Simulation summary

Tricarbonyl(trimethylenemethane)ruthenium adsorbed on a full inhibitor layer of acetone (bound by acetone → C3H5O* + ½ H2; 3.4 per nm²) on bare TiN(100) (1.78 nm² cell, gas at 10 Pa) was studied in transition-state theory on rev-vdW-DF2//r2SCAN+rVV10 (remark: not checked against measurements; its electronic state is in doubt; with estimated vibrations), where its log10 of the equilibrium fractional coverage by the intact molecule at 250 °C, ignoring reactions equals -11.2.

Within r2SCAN+rVV10, the reaction ZnEt2 → C4H9Zn* + H* (by C-H scission; ZnEt2 = diethylzinc) at a full inhibitor layer of butanethiol (bound by BuSH → C4H9S* + ½ H2; 5.9 per nm²) on clean Mo(110) (1.54 nm² of surface per supercell) (remark: the inhibitors move aside, over an unknown barrier) is found to have an atoms-in-molecules (AIM) charge of the reacting Mo atom at the transition state of 0.36 e, an atoms-in-molecules (AIM) charge of the reacting C atom at the transition state of -0.50 e and an atoms-in-molecules (AIM) charge of the reacting H atom at the transition state of -0.22 e.

The reaction Ru(acac)2(CO)2 → Ru(acac)2(CO)* + CO* (Ru(acac)2(CO)2 = bis(acetylacetonato)dicarbonylruthenium) at a full inhibitor layer of acetic acid (bound by AcOH → C2H3O2* + ½ H2; 7.6 per nm²), less one molecule per cell, on clean Ru(0001) (1.57 nm² of surface per supercell) was studied in r2SCAN+rVV10 (remark: not checked against measurements; a higher saddle may lie on the way; from a constrained structure, not a true saddle; the inhibitors move aside, over an unknown barrier; the top may be a constrained point on the way into the layer), where its saddle-point energy relative to the isolated reactants equals 1.28 eV and its inhibitor-induced shift in transition-state energy (inhibited minus uninhibited surface, each at its best site) equals 5.10 eV.

The reaction O-H* + Ru(dmbd)(CO)3 → O-Ru(CO)3(dmbd·H)* (Ru(dmbd)(CO)3 = tricarbonyl(2,3-dimethylbutadiene)ruthenium) on amorphous Si₂N₂O slab bearing NH₂ (1.7 nm⁻²), OH (3.4 nm⁻²) and NH (3.4 nm⁻²) (1.18 nm² supercell, gas pressure 10 Pa) was studied in transition-state theory on HSE06-D3(BJ)//r2SCAN+rVV10 (remark: r2SCAN+rVV10 missed its lab check on sticking probabilities; its edge-sharing tetrahedra may be unusually reactive; one patch of a glass that a learned potential made; the product can fall back, so it assumes a further step that takes 1 s; the slab has a lower form; with estimated vibrations), where its lg(r_net / s⁻¹) per site, competing pathways excluded, T = 150 °C equals -16.7, its lg(r_net / s⁻¹) per site, competing pathways excluded, T = 250 °C equals -13.8, its lg(r_net / s⁻¹) per site, competing pathways excluded, T = 350 °C equals -12.3 and its lg(r_net / s⁻¹) per site, competing pathways excluded, T = 450 °C equals -12.5.

H2 adsorbed on amorphous WO3 with 4.1 OH per nm² (a model of tungsten's native oxide), carrying the product of O-H* + Mo(cht)(CO)3 → O-Mo(CO)3(cht·H)* (1.46 nm² of surface per supercell) was studied in r2SCAN+rVV10 (remark: one patch of a glass that a learned potential made; the precursor's own reaction is doubtful), where its change in surface dipole moment per simulation cell upon adsorption (positive when its positive end faces outward) equals 0.00 e Å, its zero-point vibrational energy correction to E_ads equals 0.04 eV and its adsorption entropy ΔS_ads at 250 °C and 1 bar, harmonic approximation equals -65 J/(mol K).

The reaction [CHO2]* + Ru(tmm)(CO)3 → [CHO2]Ru(tmm)(CO)2* + CO (Ru(tmm)(CO)3 = tricarbonyl(trimethylenemethane)ruthenium) at a full inhibitor layer of HCOOH (bound by HCOOH → CHO2* + ½ H2; 6.7 per nm²), less one molecule per cell, on clean Cu(111) (1.48 nm² supercell, gas pressure 10 Pa) was studied in transition-state theory on optB88-vdW//r2SCAN+rVV10 (remark: not checked against measurements; with estimated vibrations), where its lg(r_net / s⁻¹) per site, competing pathways excluded, T = 150 °C equals -10.0, its lg(r_net / s⁻¹) per site, competing pathways excluded, T = 250 °C equals -8.3 and its lg(r_net / s⁻¹) per site, competing pathways excluded, T = 350 °C equals -7.1.

Within r2SCAN+rVV10, the reaction MoO2Cl2 → MoOCl2(H)* + O* (in which the surface's Si-Ge bond parts, with what it took from the surface in brackets, with further changes of bonds) on Si0.5Ge0.5(100), with OH on each dimer's Si and H on its Ge, on alternate sides of the row (1.22 nm² cell) (remark: this method missed its lab check on barriers; a lower, reacted state exists; one random arrangement of the alloy) is found to have a transition-state energy relative to the adsorbed state of 0.95 eV.

MoO2Cl2 adsorbed on a full inhibitor layer of butanethiol (bound by BuSH + OH* → C4H9S* + H2O; 3.0 per nm²) on hydroxylated monoclinic ZrO2(-111), with 4.5 bridging OH per nm² (1.33 nm² cell) was studied in r2SCAN+rVV10, where its shortest Cl–Zr distance between the molecule and the surface (Cl in the molecule, Zr in the surface) equals 2.66 Å, its minimum Mo(molecule)–S(inhibitor) distance equals 2.51 Å, its shortest O–Zr distance between the molecule and the surface (O in the molecule, Zr in the surface) equals 2.25 Å, its z-position of the precursor Mo relative to the top heavy atom of the undisturbed layer equals -3.5 Å and its Q_Bader(adsorbate) equals -0.36 e.

Within rev-vdW-DF2//r2SCAN+rVV10, the reaction O-H* + Co(iPr-amd)2 → O-Co(iPr-amd)* + HiPr-amd (Co(iPr-amd)2 = bis(N,N'-diisopropylacetamidinato)cobalt) at a full inhibitor layer of (dimethylamino)trimethylsilane (bound by SiMe3(NMe2) + H* → SiC3H9* + C2H7N; 0.7 per nm²) on methylated amorphous SiO₂ with 2.8 × 10¹⁴ Si-CH₃/cm² and 1.4 × 10¹⁴ OH/cm² (SiOCH model) (1.45 nm² of surface per supercell) (remark: not checked against measurements; its electronic state is in doubt; one patch of a glass that a learned potential made; the slab may have a lower form) is found to have a reaction energy before product desorption, relative to the separated reactants of -0.78 eV.

Within rev-vdW-DF2//r2SCAN+rVV10, tricarbonyl(2,3-dimethylbutadiene)ruthenium adsorbed on amorphous Al₂O₃ bearing 7.2 fluorine atoms per square nanometer (1.11 nm² of surface per supercell) (remark: not checked against measurements; one patch of a glass that a learned potential made; the slab has a lower form) is found to have an adsorption energy of the intact molecule, negative when bound of -1.07 eV.

Within optB88-vdW//r2SCAN+rVV10, the reaction O-H* + Ru(EtCp)2 → O-Ru(EtCp)* + EtCpH (Ru(EtCp)2 = bis(ethylcyclopentadienyl)ruthenium) at a full inhibitor layer of bis(dimethylamino)dimethylsilane (bound by SiMe2(NMe2)2 + H* → SiC4H12N* + C2H7N; 2.0 per nm²), less one molecule per cell, on amorphous MoO₃ with an OH density of 4.1 nm⁻², as a model of native Mo oxide (1.46 nm² of surface per supercell) (remark: not checked against measurements; from a constrained structure, not a true saddle; one patch of a glass that a learned potential made; the adsorbed precursor is ionized, so this holds only at about one per cell) is found to have a transition-state energy relative to the adsorbed state of 1.81 eV.

Within r2SCAN+rVV10, an inhibitor layer of bis(dimethylamino)dimethylsilane (bound by SiMe2(NMe2)2 + H* → SiC4H12N* + C2H7N) on (0001) surface of wurtzite CoO bearing 5.7 bridging OH groups per square nanometre, representing cobalt native oxide (1.40 nm² of surface per supercell) (remark: this method missed its lab check on layers' densities and losses; this form may be reached only by further steps) is found to have a differential adsorption reaction energy per molecule, 0 → 0.7 molecules/nm² (negative = exothermic) of -1.21 eV.

Within optB88-vdW//r2SCAN+rVV10, the reaction HfCp(NMe2)3 → C11H22HfN3* + H* (by C-H scission, on the surface's metal atoms; HfCp(NMe2)3 = (cyclopentadienyl)tris(dimethylamido)hafnium) on bare TaN(100) (cubic, distorted) (1.54 nm² of surface per supercell) (remark: not checked against measurements; a structure isn't fully relaxed; its electronic state is in doubt; the ideal slab's distortion is peculiar to this cell) is found to have a reaction energy before product desorption, relative to the separated reactants of -3.78 eV.

Within optB88-vdW//r2SCAN+rVV10, the reaction Ru(tmm)(CO)3 → Ru(tmm)(CO)2* + CO (Ru(tmm)(CO)3 = tricarbonyl(trimethylenemethane)ruthenium) at a full inhibitor layer of butylphosphonic acid (bound by BuPO3H2 + OH* → PC4H10O3* + H2O; 4.7 per nm²) on amorphous Ta₂O₅ with 4.7 OH/nm² (1.27 nm² of surface per supercell) (remark: not checked against measurements; a structure isn't fully relaxed; from a constrained structure, not a true saddle; one patch of a glass that a learned potential made; other bonds change too; the inhibitors move aside, over an unknown barrier; the slab has a lower form) is found to have a saddle-point energy relative to the isolated reactants of 9.09 eV, a transition-state energy relative to the adsorbed state of 9.81 eV and an inhibitor-induced shift in transition-state energy (inhibited minus uninhibited surface, each at its best site) of 8.55 eV.

Within transition-state theory on optB88-vdW//r2SCAN+rVV10, the reaction CoCp2 → C10H9Co* + H* (by C-H scission; CoCp2 = bis(cyclopentadienyl)cobalt) at a full inhibitor layer of butanethiol (bound by BuSH → C4H9S* + ½ H2; 6.1 per nm²) on clean Co(0001) (1.47 nm² supercell, gas pressure 10 Pa) (remark: not checked against measurements; a surface atom is drawn up, over an unknown barrier; from a constrained structure, not a true saddle; its electronic state is in doubt; the final products' energy is unknown; with estimated vibrations) is found to have a lg(r_net / s⁻¹) per site, competing pathways excluded, T = 150 °C of -60.6, a lg(r_net / s⁻¹) per site, competing pathways excluded, T = 250 °C of -49.3 and a lg(r_net / s⁻¹) per site, competing pathways excluded, T = 350 °C of -41.6.

The reaction O-H* + Ru(EtCp)2 → O-Ru(EtCp)* + EtCpH (Ru(EtCp)2 = bis(ethylcyclopentadienyl)ruthenium) on hydroxylated rutile-type SnO₂(110) with 4.7 μ1-OH and 4.7 μ2-OH per nm² (1.29 nm² supercell, gas pressure 10 Pa) was studied in transition-state theory on optB88-vdW//r2SCAN+rVV10 (remark: r2SCAN+rVV10 missed its lab check on sticking probabilities; an electron probably moves on adsorption; sensitive to the slab's thickness), where its Arrhenius activation energy referenced to the adsorbed state at 250 °C equals 1.88 eV and its common logarithm of the forward reaction rate coefficient (per second, from the adsorbed state) at 250 °C equals -4.6.